First-principles data

crystal & case & method & remark & log10 of the reaction probability per collision from the gas (300 °C, if the layer doesn't block it) \\
\hline
the reaction Ru(hfac)2(CO)2* → Ru(hfac)(CO)2* + hfac* on Ru(0001) precovered with 0.6 hfac per nm² & 1.59 nm² cell, hfac: hexafluoroacetylacetonate & harmonic transition-state theory on r2SCAN+rVV10//rev-vdW-DF2 & the same calculation in rev-vdW-DF2 missed its lab check on clean surfaces' barriers; any barrier to entering the layer is left out; DFT didn't follow the whole path; may be too fast, as any rise to the separated fragments isn't counted & 0.0 \\